Compound	Space group	Functional	ΔE_f [eV/atom]
yttrium tantalum nitride YTa3N6	P2_1/m, no. 11	DFT (r2SCAN)	-1.38
SSeSi	P2_1/c, no. 14	r2SCAN+rVV10	-0.63